DFT results

We ran r²SCAN on NbON in Fdd2, orthorhombic and found that its electron mass parallel to the b-axis is 0.37 m_e, its effective electron mass in the c direction is 0.84 m_e and its a-axis electron effective mass is 4.4 m_e. We ran r²SCAN on PbRe₂O₈ in P31m, trigonal and found that its electron mass m* in the basal (ab) plane is 12 m_e and its effective electron mass in the c direction is 4.8 m_e. When Li₃Pm₂DySe₆ in C2/m, monoclinic is calculated with r²SCAN, the electron mass parallel to the b-axis is 0.42 m_e, the a-axis electron effective mass is 0.42 m_e and the m_e* (⊥ ab) is 0.52 m_e. We ran r2SCAN+U on Sc₂AlVO₆ in R3, rhombohedral and found that its electron mass m* in the basal (ab) plane is 27 m_e and its effective electron mass in the c direction is 5.9 m_e. When Tl₃BeF₅ in I4/mcm, tetragonal is calculated with r²SCAN, the electron mass m* in the basal (ab) plane is 0.60 m_e and the effective electron mass in the c direction is 0.48 m_e. When SrSb₂O₆ in P6₃/mcm, hexagonal is calculated with r²SCAN, the electron mass m* in the basal (ab) plane is 0.40 m_e and the effective electron mass in the c direction is 0.56 m_e. When C₁₀H₁₁AuIN₃ in P-1, triclinic is calculated with r2SCAN+rVV10, the a-axis electron effective mass is 1.9 m_e, the electron effective mass at 18° from the b axis is 13 m_e and the m_e* (⊥ ab) is 20 m_e. When Cs₃BO₃ in Pbam, orthorhombic is calculated with r²SCAN, the effective electron mass in the c direction is 0.46 m_e, the electron mass parallel to the b-axis is 0.49 m_e and the a-axis electron effective mass is 0.53 m_e. When CsPuTe2 in R-3m is calculated with r2SCAN+rVV10, the electron mass m* in the basal (ab) plane is 6.5 m_e. We ran r2SCAN+rVV10 on BiAuSnTe₃ in P2₁/m, monoclinic and found that its electron eff. mass (3° off the (100) normal) is 0.21 m_e, its electron mass parallel to the b-axis is 0.23 m_e and its electron mass 3° off the c-axis is 0.30 m_e. When C₄H₁₄MoN₂S₄ in P-1, triclinic is calculated with r2SCAN+rVV10, the m_e* at 15° from [10−1] is 3.7 m_e, the m_e* at 6° from [101] is 6.0 m_e and the electron effective mass m* parallel to the reciprocal axis b* is 43 m_e. When Na₂USnS₄ in P2/m, monoclinic is calculated with r²SCAN, the electron mass parallel to the b-axis is 3.6 m_e and the a-axis electron effective mass is 15 m_e. When SrTiF5 in C2/c is calculated with r2SCAN+U, the electron mass 7° off the c-axis is 27 m_e. We ran r²SCAN on K₄NpPu₃O₈ in R-3m, rhombohedral and found that its electron mass m* in the basal (ab) plane is 9.9 m_e. When LiBiMgO₄ in Imma, orthorhombic is calculated with r²SCAN, the electron mass parallel to the b-axis is 0.38 m_e, the effective electron mass in the c direction is 0.39 m_e and the a-axis electron effective mass is 0.45 m_e. We ran r2SCAN+U on NaMn(CO₃)₂ in P-1, triclinic and found that its a-axis electron effective mass is 6.5 m_e.